Calculated properties

formula, method, H2O binding energy (BE) [kJ/mol], mass density (ρ) [g/cm3], largest free sphere diameter [Å]
Hf in LAU-type silica with 0 Ge, PBE-D4, 77.3, 2.16, 2.9